Q: What does r2SCAN meta-GGA give for Ga$_2$S$_2$Te (I4$_1$md, No. 109)?
A: The ΔE$_f$ is -0.70 eV atom⁻¹.

Q: What does vdW-DF-cx give for RbKBa2P2 (P-4m2) (1 + 1 superlattice)?
A: The mean atomic volume is 36.9 A^3/atom.

Task: estimate the HSE06 hybrid DFT result for HfCrC$_2$ (I4$_1$/amd, No. 141).
Answer: calculated electronic band gap 0.00 eV

Task: estimate the BEEF-vdW result for TiHfO (P2/c, No. 13) (superlattice with 2/2 periodicity).
Answer: near-Fermi-level density of states (DOS, window half-width ≈ 0.4 eV) 0.361 states/eV per atom

Q: What does r2SCAN+D3(BJ) give for Ir2TeSeF2 (P3m1) (1 + 1 superlattice)?
A: The ΔE$_f$ is -0.78 eV atom⁻¹.

Task: estimate the SevenNet-l3i5 (machine-learned potential) result for fluorite-type PtAl2 (Fm-3m).
Answer: Hill-averaged shear modulus G$_H$ 11.55 GPa, aggregate Young's modulus Y (VRH) 33.64 GPa, second-order elastic constant C$_{11}$ 137.9 GPa, second-order elastic constant C$_{12}$ 125.3 GPa, second-order elastic constant C$_{44}$ 17.33 GPa and ν$_H$ 0.457

Q: What does rSCAN give for chalcopyrite CuBS$_2$?
A: The ΔE$_f$ is -0.46 eV atom⁻¹.

Task: estimate the DFT (PBEsol) result for FeCu$_3$S$_4$ (P-43m, No. 215).
Answer: Hill-averaged shear modulus G$_H$ 22.51 GPa, aggregate Young's modulus Y (VRH) 57.91 GPa, second-order elastic constant C$_{11}$ 85.60 GPa, second-order elastic constant C$_{12}$ 24.88 GPa, second-order elastic constant C$_{44}$ 18.40 GPa and highest Γ-point phonon frequency of the simulation cell 350.4 cm-1

Q: What does r2SCAN meta-GGA give for ScCoZn (Imma)?
A: The unit-cell parameter a is 5.012 angstrom, the unit-cell parameter b is 5.168 angstrom, the unit-cell edge length c is 6.770 angstrom, the ρ is 6.413 g/cm3, the mean nearest-neighbour (NN) spacing is 2.571 angstrom and the mean interatomic distance between cobalt and its 12 nearest neighbouring atoms is 2.706 angstrom.

Task: estimate the DFT (PBEsol) result for Al$_4$Se$_3$STe$_2$ (Cm, No. 8).
Answer: electron effective mass m* 0.37 m0

Task: estimate the TASK result for MgSrO$_4$ (C2, No. 5).
Answer: calculated electronic band gap 4.48 eV

Task: estimate the SevenNet-l3i5 (machine-learned potential) result for antifluorite dimagnesium carbide.
Answer: mean atomic volume 13.0 A^3/atom

Q: What does optB88-vdW give for MnVTa$_2$ (P4/mmm, No. 123) (remark: doubtful: it includes the strain energy of another functional's geometry)?
A: The ΔE$_f$ is -0.14 eV atom⁻¹.

Q: What does SevenNet-l3i5 (machine-learned potential) give for GaAlCo$_2$Rh$_2$Mn$_2$ (P-4m2, No. 115) (superlattice with 1/1 periodicity)?
A: The ΔE$_f$ is -0.45 eV atom⁻¹.

Task: estimate the MACE-MPA-0 (machine-learned potential) result for Au$_2$YLaO$_4$ (P-6m2, No. 187) (superlattice with 2/2 periodicity).
Answer: ΔE$_f$ -2.33 eV atom⁻¹

Task: estimate the DFT (PBEsol) result for Al2Se3 (Imm2).
Answer: ΔE$_f$ -0.80 eV atom⁻¹
When Al2Se3 (phase not stated) is measured, the formation enthalpy is -129 kcal/mol (298 K).

Task: estimate the MS2 result for HgMgCd$_4$Se$_4$Te$_2$ (Pmn2$_1$, No. 31) (superlattice with 2/2 periodicity) (remark: doubtful: it includes the strain energy of another functional's geometry).
Answer: ΔE$_f$ -0.56 eV atom⁻¹

Task: estimate the r2SCAN meta-GGA result for HfScN$_2$ (P4/mmm, No. 123).
Answer: unit-cell parameter a 3.184 angstrom, unit-cell edge length c 4.497 angstrom, ρ 9.161 g/cm3, mean nearest-neighbour (NN) spacing 2.248 angstrom and mean interatomic distance between hafnium and its 6 nearest neighbouring atoms 2.250 angstrom

Q: What does r2SCAN meta-GGA give for Pd$_4$Nb (I4/m, No. 87)?
A: The near-Fermi-level density of states (DOS, window half-width ≈ 0.4 eV) is 0.728 states/eV per atom.

Q: What does PBEsol+SOC give for Cu$_6$CrHf (P4/mmm, No. 123) (superlattice with 1/1 periodicity)?
A: The magnetization M is 0.57 μB per atom.

Q: What does HSE06 hybrid DFT give for HfTiPd6 (P4/mmm) (1 + 1 superlattice) (remark: doubtful: it includes the strain energy of another functional's geometry)?
A: The ΔE$_f$ is -0.90 eV atom⁻¹.

Task: estimate the HSE06 hybrid DFT result for tetragonal germanium phosphide.
Answer: near-Fermi-level density of states (DOS, window half-width ≈ 0.4 eV) 0.177 states/eV per atom

Q: What does PET-OMat-S (machine-learned potential) give for Ga$_3$Rh$_2$Ir (P4/mmm, No. 123)?
A: The ΔE$_f$ is -0.57 eV atom⁻¹.

Task: estimate the vdW-DF2 result for a sheet of NiTe (two layers, turned 180°, Te over a deeper Te) (remark: doubtful).
Answer: E$_{vac}$ − E$_F$ 5.00 eV